Computed values

Formula & Space group & Case & Functional & Seebeck coefficient at 600 K (doping 1e+18 per cm³) [μV/K] & Seebeck coefficient at 600 K (doping 1e+19 per cm³) [μV/K] & Seebeck coefficient at 600 K (doping 1e+20 per cm³) [μV/K] & Seebeck coefficient at 600 K (doping 1e+21 per cm³) [μV/K] \\
\hline
Sr$_{2}$Al$_{2}$O$_{5}$ & #46 & hole transport & HSE06 + spin-orbit coupling & 660 & 462 & 264 & 88 \\
HfNI & R-3m & electrons & HSE06 + spin-orbit coupling & -648 & -450 & -252 & -68 \\